IrPdGa2 (Fm-3m) was studied in r2SCAN, where its ρ_calc equals 12.78 g/cm³, its E_hull (compound itself excluded from the hull) equals 97 meV per atom, its E_coh equals 4.68 eV/atom and its density of states at the Fermi energy equals 0.50 per eV per atom.
Within r2SCAN, Ca7HgO8 (Fm-3m) is found to have a ρ_calc of 4.57 g/cm³, an E_hull (compound itself excluded from the hull) of 34 meV per atom and an E_coh of 5.22 eV/atom.
Cu3Ga4Se8 (I-4m2) was studied in r²SCAN+rVV10, where its ρ_calc equals 5.51 g/cm³, its E_hull (compound itself excluded from the hull) equals 8 meV per atom, its E_coh equals 3.64 eV/atom and its density of states at the Fermi energy equals 0.44 per eV per atom.
ScZr2Ti2N4 (C2/m) was studied in r2SCAN, where its ρ_calc equals 5.78 g/cm³, its E_hull (compound itself excluded from the hull) equals 13 meV per atom, its E_coh equals 6.73 eV/atom and its density of states at the Fermi energy equals 0.42 per eV per atom.
RhPtAl4 (P4/mmm) was studied in r2SCAN, where its ρ_calc equals 6.68 g/cm³, its E_coh equals 5.09 eV/atom and its density of states at the Fermi energy equals 0.398 per eV per atom.
Ga38As33 (P31m) was studied in r²SCAN+rVV10, where its ρ_calc equals 5.28 g/cm³, its E_hull (compound itself excluded from the hull) equals 69 meV per atom, its E_coh equals 3.39 eV/atom and its density of states at the Fermi energy equals 0.18 per eV per atom.
Within PBEsol, ZrSiSe (P4/nmm) is found to have a ρ_calc of 6.10 g/cm³, an E_hull (compound itself excluded from the hull) of -131 meV per atom and a density of states at the Fermi energy of 0.13 per eV per atom. As measured, it has a density of 5.98 g/cm³ (tetragonal, X-ray density).
TaNb2N3 (P63/mmc) was studied in r2SCAN, where its ρ_calc equals 10.51 g/cm³, its E_hull (compound itself excluded from the hull) equals 14 meV per atom, its E_coh equals 7.20 eV/atom and its density of states at the Fermi energy equals 0.12 per eV per atom.
Within r2SCAN, BaInI3 (Pnma) is found to have a ρ_calc of 4.70 g/cm³, an E_hull (compound itself excluded from the hull) of 16 meV per atom and an E_coh of 3.10 eV/atom.
Within r²SCAN+U, Cs2NaCrF6 (R-3m) is found to have a ρ_calc of 4.45 g/cm³ and an E_hull (compound itself excluded from the hull) of -41 meV per atom.
Within r²SCAN+rVV10, GdSc22AlTe12S24 (Pmm2) is found to have a ρ_calc of 3.86 g/cm³, an E_hull (compound itself excluded from the hull) of 40 meV per atom and an E_coh of 5.30 eV/atom.
ordered Cs0.25Na0.25Li1.5Si2O5 (P1) (no spin) was studied in r²SCAN+rVV10, where its ρ_calc equals 2.58 g/cm³ and its E_coh equals 5.79 eV/atom.